Computed values

[PBEsol] CuO₂Zn (112̄0) (P3m1, #156), 6.4 Å thick: density of states within about 0.2 eV of the Fermi level = 0.617 states/eV per atom
[PBEsol] Lu2Si2O7 (C2/m): mean distance from Lu to its 6 nearest neighbours = 2.220 Å
[PBEsol] Ba₄GeIn₂Mg₂Si₃ (Fmm2, #42), neutral magnesium self-interstitial (Mgᵢ), 24-site supercell: largest shift of a host atom = 0.613 Å
[PET-OMAD-S+D3(BJ) (machine-learned potential)] AsGe₂P (Cm, #8), 2D sheet, thickness 1 layer: cleavage energy = 0.71 J/m2
[PBEsol] Al₈Fe₄Th (C2/m, #12), neutral aluminum-site vacancy (V_{Al}) (14-fold site), 26-site supercell (remark: doubtful: it relaxed to a cell whose proportions differ from the given one's by over 8%): density of states within about 0.4 eV of the Fermi level = 0.673 states/eV per atom, spin polarisation near the Fermi level = -31.42 %, net spin moment of the cell = 10.77 μB, largest spin moment on one atom = 1.510 μB
[MACE-MPA-0 (machine-learned potential)] Al₄As₃P (010) (Cm, #8), 10.0 Å thick: surface energy = 0.68 J/m2
[r2SCAN] Cd₆Se₅Te (P1, #1), neutral cadmium-site vacancy (V_{Cd}) (site 6 of 6), 24-site supercell (remark: doubtful: the moment doesn't fit the electron count, so bands are partly filled on this k-mesh): net spin moment of the cell = 1.495 μB, largest spin moment on one atom = 0.237 μB
[PBEsol] Cd6S5Se (P3m1): formation energy = -0.61 eV/atom